Simulation summary

Compound  Symmetry  Method  Remark  Elastic constant C44 [GPa]  Poisson's ratio (Hill average)  Longitudinal speed of sound in a polycrystal [km/s]  Transverse speed of sound in a polycrystal [km/s]  Elastic Debye temperature [K]
La2Mg2Sb2As  #139  MACE-MPA-0 (machine-learned potential)  -  18.41  0.272  4.118  2.305  248.3
In2YRbI6  #146  SevenNet-l3i5 (machine-learned potential)  doubtful: it relaxed to a cell whose proportions differ from the given one's by over 8%  3.74  0.330  1.463  0.737  64.50